Computed values

vdW-DF-C09 run on hexagonal CNTa2 (space group P-6m2), neutral boron in an interstitial position, vs. pure elements, 32 atoms/cell (remark: doubtful: it includes the strain energy of another functional's geometry) finished: formation energy E_f = -1.80 eV
r2SCAN run on Ca3WN3 (space group P63/m), (0001) surface, 5.0 Å film (remark: doubtful: the reference from which the result counts may be unsound) finished: surface energy γ = 0.71 J/m2
HISS run on tetragonal CrIr5 (space group P4/mmm) finished: calculated E_g = 0.00 eV
AM05 run on orthorhombic Bi3Te4 (space group Cmmm) finished: calculated E_g = 0.00 eV
HSEsol run on IrRhZnSi (space group F-43m), (110) surface, 6.3 Å film (remark: doubtful: it includes the strain energy of another functional's geometry) finished: surface energy γ = 1.76 J/m2
HSE06 run on tetragonal MnMo2Ru2Ta (space group I4/mmm) (remark: doubtful: it includes the strain energy of another functional's geometry) finished: formation energy referenced to the P4/mmm phases of Ta3MnRu2 and Mo3MnRu2 = 204.4 meV atom⁻¹
mBEEF run on Mg2Zn5O7 (space group C2/m), In substituting for Zn (site 1 of 3), 1 in 15 finished: calculated maximum gap around the Fermi energy = 2.045 eV, calculated E_LUMO − E_HOMO = 0.000 eV
HSE06 run on tetragonal InPd14Zr (space group P4/mmm), neutral palladium vacancy (site 1 of 5), vs. pure elements, 32 atoms/cell (remark: doubtful: it includes the strain energy of another functional's geometry) finished: formation energy E_f = 1.70 eV
r²SCAN+SOC run on monoclinic MoTe8W3 (space group Pm) finished: density of states within about 0.4 eV of the Fermi energy = 0.241 states/eV per atom
PBEsol run on trigonal C5Nb2Si3 (space group P3m1), germanium-on-carbon substitution (site 3 of 5), 1 out of 20 finished: density of states within about 0.4 eV of the Fermi energy = 0.338 states/eV per atom
PET-OMat-S (machine-learned potential) run on monoclinic AgAuTe(001) surface (space group C2/m), 22.2 Å thick finished: surface energy γ = 0.20 J/m2
HSE06 run on monoclinic In2MnS6Zr2(010) surface (space group C2/m), 16.3 Å thick (remark: not the ground state) finished: VBM depth below vacuum = 5.30 eV
LDA run on orthorhombic Al3As5Ga3P (space group Pmm2), mercury-on-gallium substitution (next to 3 As and 1 P), 1 out of 6 (remark: doubtful) finished: substitution energy = 1.48 eV
r2SCAN run on monoclinic Co4MnNi8 (space group C2/m) finished: cell length a = 7.872 angstrom, unit-cell edge length b = 3.470 angstrom, length of lattice vector c = 10.30 angstrom, volumetric mass density = 8.995 g/cm^3, mean nearest-neighbour (NN) spacing = 2.449 angstrom, lattice parameter β (conventional cell) = 94.09 degrees
WC run on orthorhombic C2TcU (space group Pnma), nitrogen-on-carbon substitution (next to 2 Tc and 4 U), doped with 12.5% nitrogen finished: density of states within about 0.4 eV of the Fermi energy = 1.276 states/eV per atom
r2SCAN run on Hg3Zn2Te5 (space group Imm2), (100) surface, 8.9 Å film finished: electron affinity (EA) = 3.96 eV